* ScAlN2 (space group P4/mmm), (110) face, slab thickness = 12.9 Å: PBEsol surface energy 1.16 J/m^2
* Ag (space group R-3m), (11-20) face, slab thickness = 4.3 Å: r²SCAN surface energy 1.06 J/m^2 [measured: Ag (Fm-3m): mean surface energy = 1.13 J/m² (solid-vapor interface)]